r2SCAN meta-GGA run on TiVGe (I4/mmm) finished: DOS at E_F = 0.44 per eV per atom